First-principles data

A surface Ta atom (bonded to 5 N, and to N of the adsorbate; 0.6 Å below the adsorbate-free surface's top heavy atom) beside reacted N2O (split into N2 (on Ta) and O (on Ta)) on uncovered, distorted (100) face of TaN in its cubic phase (adsorbed at an areal density of 0.65/nm²) was studied in PBEsol ΔSCF on r²SCAN+rVV10 geometries (remark: its lab check passed, but had no case like this; the thin slab distorts; the surface is metastable, as it has a lower form; the slab is probably too thin, so it may be 0.4 eV off; its calibration, in a metal, may not carry over; other products may be lower), where its Ta 4f7/2 core-electron binding energy (CEBE) from E_F on a scale anchored to one measured line equals 23.67 eV.